{"formula": "the Σ77 (8-23)[11-2] symmetric tilt grain boundary in fcc Al", "xc": "r2SCAN", "remark": "not checked against measurements", "work of separation [J/m²]": 1.68}